{"compound": "aqueous-phase H2O2/HF oxidation of the Si–Si bond in a SiH(OH)2-SiH3 cluster representing silicon", "system": "3 more explicit waters, c(etchant) = 1 mol/L, etchant preassembled, oxidation in multiple steps", "method": "PBE0-D3(BJ)/SMD//B3LYP-D4", "remark": "this method missed its lab check", "Gibbs free energy of association of the separated reactants into the reactant complex at 25 °C [kJ/mol]": 9.8, "Gibbs free energy of the intermediate (adduct) relative to the separated reactants at 25 °C [kJ/mol]": 58.3, "relative Gibbs energy of TS2 at 25 °C (forming Si–O, breaking Si–Si and O–O, 2 H transfers, separated reactants = 0) [kJ/mol]": 73.5, "free energy of the product complex with respect to the isolated reactants at 25 °C [kJ/mol]": -521.9}
{"compound": "Si(SiH3)(OH)2-H cluster (silicon model) with its Si-H bond oxidized by H2O2 and F⁻ in aqueous solution", "system": "3 more explicit waters, c(etchant) = 1 mol/L, etchant preassembled, oxidation in multiple steps", "method": "LC-ωPBE-D3(BJ)/SMD//B3LYP-D4", "remark": "this method missed its lab check", "Gibbs free energy of association of the separated reactants into the reactant complex at 25 °C [kJ/mol]": 6.1, "relative Gibbs free energy of TS1 (Si-O bond forming and 2 H transfers, 25 °C, separated reactants set to zero) [kJ/mol]": 89.5, "Gibbs free energy of the intermediate (adduct) relative to the separated reactants at 25 °C [kJ/mol]": 43.6, "second-transition-state Gibbs free energy relative to the reactant asymptote, H-O forms, Si-H breaks, O-O breaks and 2 H transfers, 25 °C [kJ/mol]": 124.2, "free energy of the product complex with respect to the isolated reactants at 25 °C [kJ/mol]": -435.5}
{"compound": "Si–Si bond rupture on H₂O attack in aqueous medium (silicon represented by the cluster Si(SiH3)(OH)2–SiH3)", "system": "model with 2 extra explicit waters, reacting directly in pure water without forming an adduct", "method": "PBE0-D3(BJ)/SMD//B3LYP-D4", "remark": "this method missed its lab check", "Gibbs free energy of association of the separated reactants into the reactant complex at 25 °C [kJ/mol]": 4.5, "free energy of TS1 (forming Si-O, breaking Si-Si) relative to isolated reactants at 25 °C [kJ/mol]": 96.1, "Gibbs free energy change from the separated reactants to the bond-cleaved intermediate bearing a new group on the central atom at 25 °C [kJ/mol]": 83.1, "G_rel of the 2nd TS (H transfer, 25 °C, reference: reactants at infinite separation) [kJ/mol]": 84.9, "free energy of the product complex with respect to the isolated reactants at 25 °C [kJ/mol]": -79.5}
{"compound": "acid hydrolysis of the Ga–N bond in the GaN cluster model Ga(OH)F(H2O)-NHGa(OH)2(H2O) by aqueous H3O⁺", "system": "with 3 extra water molecules treated explicitly, 1 mol L⁻¹ etchant, via hydrolysis", "method": "PBE0-D3(BJ)/SMD//B3LYP-D4", "remark": "this method missed its lab check; includes the metal's uptake of water; the metal may hold too few waters; forms with a further bridge, which can be much lower, were left out", "Gibbs free energy of association of the separated reactants into the reactant complex at 25 °C [kJ/mol]": -13.5, "TS ΔG relative to infinitely separated reactants, Ga-N cleavage and H transfer, 25 °C [kJ/mol]": 47.4, "free energy of the product complex with respect to the isolated reactants at 25 °C [kJ/mol]": -30.3}
{"compound": "Si-C bond cleavage of the SiF3-CH2Cl cluster by the OH⁻ anion in aqueous solution (pristine or plasma-exposed low-k film model)", "system": "extra explicit waters: 3, etchant: 1 M, mechanism: associative", "method": "ωB97M-V/SMD//B3LYP-D4", "remark": "this method missed its lab check", "Gibbs free energy of association of the separated reactants into the reactant complex at 25 °C [kJ/mol]": 31.6, "G(first intermediate, adduct) − G(separated reactants) at 25 °C [kJ/mol]": -70.2, "ΔG(separated reactants → transition state 2) for forming the Si–O bond at 25 °C [kJ/mol]": -41.1, "second-intermediate free energy referenced to the free reactants (adduct, 25 °C) [kJ/mol]": -44.5, "free energy of transition state 3 relative to the isolated reactants, Si-C rupture and H transfer, 25 °C [kJ/mol]": 55.2, "free energy of the product complex with respect to the isolated reactants at 25 °C [kJ/mol]": -173.2}
{"compound": "H2O2/HF oxidation of the Ge-H bond in the SiGe cluster model GeH(SiH3)2-H, in water", "system": "1 mol dm⁻³ preassociated etchant, 3 further water molecules treated explicitly, oxidation in one elementary step", "method": "r2SCAN-D4/SMD//B3LYP-D4", "remark": "this method missed its lab check", "Gibbs free energy of association of the separated reactants into the reactant complex at 25 °C [kJ/mol]": 25.8, "Gibbs free energy of activation from the separated reactants, Ge–O and H–O forming, Ge–H and O–O breaking, H transferred, T = 25 °C [kJ/mol]": 80.9, "free energy of the product complex with respect to the isolated reactants at 25 °C [kJ/mol]": -337.7}
{"compound": "wet-etch step in which aqueous NH2O⁻ cleaves GeH3-H at the Ge-H bond", "system": "extra explicit H2O: 3, etchant: 1 mol/L, pathway: direct, no adduct", "method": "DLPNO-CCSD(T)/CBS//B3LYP-D4 plus ωB97M-V/SMD solvation", "remark": "this method missed its lab check", "Gibbs free energy of association of the separated reactants into the reactant complex at 25 °C [kJ/mol]": 24.2, "Gibbs free energy change from the separated reactants to the bond-cleaved intermediate bearing a new group on the central atom at 25 °C [kJ/mol]": 121.1, "G_rel of the 2nd TS (H transfer, 25 °C, reference: reactants at infinite separation) [kJ/mol]": 127.2, "free energy of the product complex with respect to the isolated reactants at 25 °C [kJ/mol]": 24.8}
{"compound": "the aqueous cleavage of the Si-Si bond of SiH(SiH3)(OH)-SiH3 (a cluster model of silicon) by NH2O⁻", "system": "3 further explicit waters, etchant at 1 mol/L, associative path", "method": "ωB97M-V/SMD//B3LYP-D4", "remark": "this method missed its lab check", "Gibbs free energy of association of the separated reactants into the reactant complex at 25 °C [kJ/mol]": -17.9, "Gibbs free energy of the first transition state (Si-O bond formation and H transfer) relative to the separated reactants at 25 °C [kJ/mol]": 9.2, "G(first intermediate, adduct) − G(separated reactants) at 25 °C [kJ/mol]": -15.9, "Gibbs energy change from the separated reactants to transition state 2 (Si–Si bond scission) at 25 °C [kJ/mol]": 10.1, "ΔG of the second intermediate vs. separated reactants (bond broken, new group bound to the center, 25 °C) [kJ/mol]": -6.2, "G(TS3, H transfer) − G(isolated reactants) at 25 °C [kJ/mol]": -5.1}
{"compound": "Si(SiH3)(OH)2-SiH3 + HO2⁻ reaction in water (Si–Si bond oxidation, silicon cluster model)", "system": "multistep oxidation pathway, [etchant] = 1 M, without additional explicit water", "method": "PBE0-D3(BJ)/SMD//B3LYP-D4", "remark": "this method missed its lab check; with so few waters the separated reactants lie too high, so the etchant seems too reactive", "Gibbs free energy of association of the separated reactants into the reactant complex at 25 °C [kJ/mol]": -34.4, "Gibbs free energy of the first transition state (Si-O bond formation and H transfer) relative to the separated reactants at 25 °C [kJ/mol]": -0.2, "Gibbs free energy of the intermediate (adduct) relative to the separated reactants at 25 °C [kJ/mol]": -31.6, "ΔG(TS2) vs. separated reactants (Si–O forming, Si–Si and O–O breaking, 25 °C) [kJ/mol]": -28.5, "free energy of the product complex with respect to the isolated reactants at 25 °C [kJ/mol]": -556.4}
{"compound": "aqueous cleavage of the Si-O bond of Si(CH3)2-O in the ring Si(CH3)2O(SiH2O) (a cluster model of a low-k organosilicate) by acid hydrolysis with H3O⁺", "system": "extra explicit waters: 3, etchant: 1 M, mechanism: associative", "method": "PBE0-D3(BJ)/SMD//B3LYP-D4", "remark": "this method missed its lab check; probably too high, as the hydronium must stay beside the bond", "Gibbs free energy of association of the separated reactants into the reactant complex at 25 °C [kJ/mol]": 29.7, "first transition-state free energy referenced to the reactants at infinite separation (silicon–oxygen bond formation, 25 °C) [kJ/mol]": 49.6, "Gibbs free energy of the intermediate (adduct) relative to the separated reactants at 25 °C [kJ/mol]": 47.5, "free energy of the second transition state (Si–O bond breaking and hydrogen transfer) with respect to the isolated reactants at 25 °C [kJ/mol]": 46.6, "free energy of the product complex with respect to the isolated reactants at 25 °C [kJ/mol]": -58.4}
{"compound": "rupture of the W–O linkage of WO2(OH)-OWO2OH (a molecular model of WO3) in water on attack by HO2⁻ (whose O–O linkage stays intact)", "system": "1 M etchant, 3 more waters treated explicitly, bond from the metal to the incoming group forms first", "method": "r2SCAN-D4/SMD//B3LYP-D4", "remark": "this method missed its lab check; includes the metal's uptake of water; the metal may hold too few waters; forms with a further bridge, which can be much lower, were left out", "Gibbs free energy of association of the separated reactants into the reactant complex at 25 °C [kJ/mol]": -119.7, "first transition-state free energy referenced to the reactants at infinite separation (tungsten–oxygen bond formation, 25 °C) [kJ/mol]": -99.5, "relative free energy of the pre-cleavage intermediate carrying a new non-aqua ligand on the metal (25 °C, sum of isolated reactants set to zero) [kJ/mol]": -107.2, "Gibbs free energy change ΔG on going from the separated reactants to the second TS (W–O scission) at 25 °C [kJ/mol]": -80.6}
{"compound": "the aqueous oxidation of the Si-Si bond of SiH2(OH)-SiH3 (a cluster model of silicon) by H2O2 with F⁻", "system": "3 further explicit waters, etchant at 1 mol/L, its parts already together, multistep oxidation", "method": "DLPNO-CCSD(T)/CBS//B3LYP-D4 plus ωB97M-V/SMD solvation", "remark": "this method missed its lab check", "Gibbs free energy of association of the separated reactants into the reactant complex at 25 °C [kJ/mol]": 13.4, "G(first intermediate, adduct) − G(separated reactants) at 25 °C [kJ/mol]": 43.2, "G_rel of the 2nd TS (2 H transfers, T = 25 °C, zero at isolated reactants) [kJ/mol]": 58.4, "second-intermediate free energy referenced to the free reactants (adduct, 25 °C) [kJ/mol]": 41.7, "free energy of transition state 3 relative to the isolated reactants, Si-O bond forming while the Si-Si and O-O bonds break with H transfer, 25 °C [kJ/mol]": 55.4, "free energy of the product complex with respect to the isolated reactants at 25 °C [kJ/mol]": -529.8}
{"compound": "aqueous-phase H2O2/NH3 oxidation of the Si–Si bond in a SiH2(OH)-SiH3 cluster representing silicon", "system": "3 more explicit waters, c(etchant) = 1 mol/L, etchant preassembled, oxidation in multiple steps", "method": "ωB97M-V/C-PCM//B3LYP-D4", "remark": "this method missed its lab check", "Gibbs free energy of association of the separated reactants into the reactant complex at 25 °C [kJ/mol]": 22.1, "Gibbs free energy of the first transition state (Si-O bond formation and H transfer) relative to the separated reactants at 25 °C [kJ/mol]": 41.6, "Gibbs free energy of the intermediate (adduct) relative to the separated reactants at 25 °C [kJ/mol]": 38.5, "second transition-state free energy at 25 °C for silicon–oxygen bond formation with hydrogen transfer and cleavage of the Si–Si and O–O bonds, referenced to infinitely separated reactants [kJ/mol]": 54.9, "free energy of the product complex with respect to the isolated reactants at 25 °C [kJ/mol]": -518.0}
{"compound": "the aqueous cleavage of the Si-H bond of Si(OH)3-H by OH⁻ with N(CH3)4⁺", "system": "3 further explicit waters, etchant at 1 mol/L, its parts already together, associative path", "method": "ωB97M-V/C-PCM//B3LYP-D4", "remark": "this method missed its lab check", "Gibbs free energy of association of the separated reactants into the reactant complex at 25 °C [kJ/mol]": -27.1, "first transition-state free energy referenced to the reactants at infinite separation (silicon–oxygen bond formation, 25 °C) [kJ/mol]": 19.7, "Gibbs free energy of the intermediate (adduct) relative to the separated reactants at 25 °C [kJ/mol]": -3.9, "Gibbs free energy of TS2 (Si–H bond cleavage with H transfer) relative to the separated reactants at 25 °C [kJ/mol]": 24.6, "free energy of the product complex with respect to the isolated reactants at 25 °C [kJ/mol]": -104.9}
{"compound": "H3O⁺-assisted cleavage of the Si–Ge bond by HF in water for the Si(GeH3)3-GeH3 cluster model of SiGe", "system": "3 more waters included explicitly, 1 mol dm⁻³ etchant with its components already associated, proceeds directly with no adduct", "method": "r2SCAN-D4/SMD//B3LYP-D4", "remark": "this method missed its lab check", "Gibbs free energy of association of the separated reactants into the reactant complex at 25 °C [kJ/mol]": 31.4, "transition-state free energy at 25 °C for silicon–fluorine bond formation, silicon–germanium bond cleavage and 3 hydrogen transfers, referenced to infinitely separated reactants [kJ/mol]": 150.8, "free energy of the product complex with respect to the isolated reactants at 25 °C [kJ/mol]": -8.0}
{"compound": "the aqueous cleavage of the Ge-O bond of Ge(OH)-OGeOH (a cluster model of GeO) by water", "system": "3 further explicit waters, in pure water, associative path", "method": "ωB97M-V/C-PCM//B3LYP-D4", "remark": "this method missed its lab check", "Gibbs free energy of association of the separated reactants into the reactant complex at 25 °C [kJ/mol]": 22.2, "G(first intermediate, adduct) − G(separated reactants) at 25 °C [kJ/mol]": -10.8, "G_rel of the 2nd TS (3 H transfers, T = 25 °C, zero at isolated reactants) [kJ/mol]": 29.3, "second-intermediate free energy referenced to the free reactants (adduct, 25 °C) [kJ/mol]": -1.8, "Gibbs energy of the third transition state relative to the separated reactants (Ge-O forms and Ge-O breaks, 25 °C) [kJ/mol]": 15.7, "free energy of the product complex with respect to the isolated reactants at 25 °C [kJ/mol]": 0.2}